Simulation summary

NiCo2AsO6 (R3) was studied in r2SCAN+U, where its energy of formation equals -1.3 eV/atom.
Within r2SCAN meta-GGA, CaGaSn2 (I4/mmm) is found to have a plasma frequency of 6.91 eV, a rms Fermi velocity of 10.4 ×10⁵ m/s, a resistivity times mean free path of 11.1 ×10⁻¹⁶ Ω m², a lowest plasma frequency of 6.32 eV, a highest plasma frequency of 7.19 eV and a resistivity times mean free path along best axis of 10.5 ×10⁻¹⁶ Ω m².